Compound  Symmetry  Functional  g(E_F) [per eV per atom]
NbMn4Fe  F-43m  r2SCAN  0.69